Simulation summary

We ran HISS on a (11$\bar{2}$0)-oriented Cu3 Ni2 Pt1 surface (space group P$\bar{6}$m2) (3.9 Å film) and found that its work function Φ is 4.47 eV.
When a neutral In vacancy (site 1 of 3) in In6P5As (space group C2) (36-atom cell) is calculated with HSE06 hybrid DFT, the calculated largest gap near E$_{F}$ is 1.054 eV and the calculated E$_{LUMO}$ − E$_{HOMO}$ is 0.000 eV.
When Cd$_{\mathrm{Ag}}$ in Ag1 In5 Y1 (space group P4/mmm) (1 in 4) is calculated with r2SCAN-L, the electronic DOS in a window of about ±0.4 eV centered on the Fermi energy is 0.400 states/eV per atom.
We ran SevenNet-0 (machine-learned potential) on Au$_{\mathrm{Co}}$ in Co1 Mn1 Ni1 Pd1 (space group P4$_{2}$/mmc) (1 in 8) and found that its ΔE$_{sub}$ is -0.16 eV.
We ran SevenNet-l3i5 (machine-learned potential) on Ce$_{\mathrm{Ta}}$ in O5 Ta2 (space group Cmmm) (1 in 12) and found that its ΔE$_{sub}$ is 0.86 eV.
We ran HSE06 hybrid DFT on Ba1 Sc2 Te4 (space group Cmcm) and found that its calculated largest gap near E$_{F}$ is 0.844 eV and its calculated E$_{LUMO}$ − E$_{HOMO}$ is 0.844 eV.
We ran HISS on a (100)-oriented melilite-type Be$_{2}$Y$_{2}$SiO$_{7}$ surface (7.3 Å film) and found that its calculated minimum direct energy gap is 6.201 eV.
We ran AM05 on Fe1 O6 Ru1 Sr1 (space group P312) and found that its net magnetic moment μ is 0.38 μB/atom.
We ran r2SCAN meta-GGA on Sn1 Te3 (space group P4/mmm) and found that its lattice constant a is 4.465 Å, its lattice constant c is 6.499 Å, its crystallographic density D$_{x}$ is 6.427 g cm⁻³, its ⟨d$_{NN}$⟩ is 3.157 Å and its shortest interatomic distance is 3.157 Å.
When V$_{\mathrm{Se}}^{0}$ (site 1 of 2) in Ge1 Se6 Sn5 (space group C2/m) (36-atom cell) is calculated with HSE06 hybrid DFT, the calculated E$_{LUMO}$ − E$_{HOMO}$ is 0.000 eV.
When a (100)-oriented Mn1 Pt2 Ta1 surface (space group I4/mmm) (5.8 Å film) is calculated with BEEF-vdW, the calculated energy band gap is 0.00 eV.
We ran r2SCAN+D3(BJ)-ATM on La2 O7 Si2 (space group P4$_{3}$2$_{1}$2) (remark: doubtful: it includes the strain energy of another functional's geometry) and found that its ΔE$_{f}$ is -3.45 eV per atom.